Crystal & Symmetry & Case & Theory & Remark & Result \\
\hline
CaLaAgTe3 & P21/m & (010) surface, 4.3 Å film & vdW-DF-cx & doubtful: it includes the strain energy of another functional's geometry & surface energy 0.7 J/m2 \\
Ca2MgAu & P4/mmm & - & DFT-HSE06 & - & density of states within about 0.4 eV of the Fermi level 0.598 states/eV per atom \\
Ti$_{5}$Ni$_{4}$P$_{4}$ & P-1, No. 2 & - & DFT-HSE06 & - & density of states within about 0.4 eV of the Fermi level 0.481 states/eV per atom \\
SnHgS2 & R-3m & - & PET-OMAD-S (machine-learned potential) & - & bulk modulus 25 GPa \\
KRh2As2 & I4/mmm & (101) surface, 11.4 Å film & DFT-HSE06 & - & density of states within about 0.2 eV of the Fermi level 0.331 states/eV per atom \\
IrRh$_{6}$Zn & P4/mmm, No. 123 & Ir$_{\mathrm{Zn}}^{0}$ center, 32-atom cell & DFT-PBEsol & - & density of states within about 0.4 eV of the Fermi level 1.069 states/eV per atom \\
SrPdP & Amm2, No. 38 & - & HISS & - & volume 22 Å³/atom \\
V$_{5}$InB$_{2}$ & Immm, No. 71 & - & DFT-HSE06 & - & formation energy -0.3 eV/atom \\
In5GaTeSe5 & Cm & sheet, 1 layer & DFT (LDA) & doubtful: it includes the strain energy of another functional's geometry & formation energy -0.4 eV/atom \\
pyrite-type RuSe$_{2}$(001) & - & 6.0 Å film & DFT-PBEsol & - & electron affinity 4.4 eV \\
Y4Si3GeO14 & P21 & - & DFT-r2SCAN & - & formation energy -3.3 eV/atom \\
Y4Ir4Ga & C2/m & - & r2SCAN+SOC & - & density of states within about 0.4 eV of the Fermi level 0.562 states/eV per atom \\
α-Zn3P2 & P42/nmc & Sb substituting for Zn (site 3 of 3), 1 in 24 & DFT-HSE06 & - & calculated gap between filled and empty levels 0.000 eV \\
Sc$_{2}$O(110) & I4$_{1}$/amd, No. 141 & 10.8 Å film & r2SCAN+D3(BJ)-ATM & - & work function 3.2 eV \\
ordered Ge$_{0.75}$Si$_{0.25}$ & R3m, No. 160 & In$_{\mathrm{Ge}}$ center (site 1 of 6), 1 in 24 & r2SCAN+rVV10 & doubtful & net spin moment of the cell 0.398 μB; largest spin moment on one atom 0.038 μB \\
beta-Co(111) & - & 14.0 Å film & PBEsol+DMFT & - & largest lasting moment of a d shell in the paramagnet 0.921 μB; largest instantaneous moment of a d shell 1.666 μB; mass enhancement of the quasiparticles 2.225 \\
Ti$_{6}$Ga$_{2}$O(111) & Fm-3m, No. 225 & 13.9 Å film & SG4 & - & work function 4.2 eV \\
Sr$_{2}$Ca$_{6}$Ir & Fm-3m, No. 225 & La$_{\mathrm{Ca}}$ center, 1 in 24 & PET-OMAD-S (machine-learned potential) & - & substitution energy 0.2 eV \\
Y$_{3}$NiIn$_{3}$Si$_{2}$ & P31m, No. 157 & Y$_{\mathrm{In}}^{0}$ center, 27-atom cell, from the pure elements & DFT (LDA) & doubtful: it includes the strain energy of another functional's geometry & formation energy -0.2 eV \\
Hf$_{2}$PdSi$_{2}$ & Immm, No. 71 & - & DFT-r2SCAN & - & formation energy -0.9 eV/atom \\
Pb4Cd2TeSSe4 & C2 & - & DFT-HSE06 & - & calculated band gap 0.8 eV \\
chalcopyrite AgAlS$_{2}$ & I-42d, No. 122 & Lu$_{\mathrm{Ag}}$ center, 1 in 8 & HSEsol & doubtful & net spin moment of the cell 0.753 μB; largest spin moment on one atom 0.135 μB \\
La$_{6}$RhP$_{2}$S$_{3}$ & C2/m, No. 12 & V$_{\mathrm{S}}^{0}$ center (site 2 of 2), 36-atom cell & HISS & - & density of states within about 0.4 eV of the Fermi level 0.438 states/eV per atom \\
TiCr2 & Fd-3m & Na substituting for Cr, 1 in 16 & DFT-r2SCAN & - & lattice constant a 6.885 Å; mean distance from the doped site to its 6 nearest neighbours 2.558 Å; change in volume per atom 2.678 % \\